DFT results

When tetragonal Ba₅Bi₂O₂ in #123 is calculated with rev-vdW-DF2, the theoretical energy separation between the highest filled and lowest empty states is 0.193 eV. We ran HSE06+D3(BJ) on substitutional O on the S site in 1T-NbS₂ (1-in-18 replacement) and found that its electronic DOS in a window of about ±0.4 eV centered on the Fermi energy is 0.355 states/eV per atom. When substitutional Ca on the Y site (next to 12 Ir, 1 Y and 3 Zr) in monoclinic Y₃ZrIr₈ in #8 (1-in-9 replacement) is calculated with PBEsol, the electronic DOS in a window of about ±0.4 eV centered on the Fermi energy is 0.734 states/eV per atom. When a neutral Cu interstitial in KCuS in P63/mmc (24-atom cell, from the pure elements) is calculated with vdW-DF2 (remark: doubtful: it includes the strain energy of another functional's geometry), the formation enthalpy is 2.9 eV.